## Co2 Sm3 Sn7 in Cmmm, orthorhombic
GGA-PBE results
mean atomic volume: 24 Å³ per atom

## Co1 Ni2 O6 Te1 in R3, rhombohedral, +3% (0001) biaxial strain, out-of-plane dimension fixed
PET-OMat-S (machine-learned potential) results
E(ε) − E(0): 22.15 meV atom⁻¹
⟨σ∥⟩ (tension positive): 10.22 GPa

## In1 N2 Y1 in R3̄m, rhombohedral
DFT-LDA results
electron effective mass m*: 0.17 m_0

## Ni1 Pd1 Si4 in R3̄m, rhombohedral
r²SCAN+rVV10 results
E_f: -0.2 eV/atom

## Ag2 Hf1 Mg1 Se4 in P3̄m1, trigonal
PET-OMat-S (machine-learned potential) results
stiffness matrix element C44: 3.25 GPa
Voigt-Reuss-Hill Poisson ratio ν_VRH: 0.399

## zinc blende Si₀.₅Ge₀.₅, +2% [111] uniaxial strain, lateral dimensions fixed
optB86b-vdW results
remark: doubtful: the k-points may have missed a band edge, or a crossing of bands
electron effective mass m*: 0.29 m_0

## Nb3Sb in Pm-3n, +1.6% uniaxial strain along [001]
r²SCAN results
remark: doubtful
mean density of states in a window of roughly ±0.2 eV centred on EF: 0.432 states/eV per atom

## ordered WSe₁.₅S₀.₅, isolated sheet, +2% in-plane biaxial strain
PW91 results
remark: doubtful
valence band maximum below the vacuum level: 5.4 eV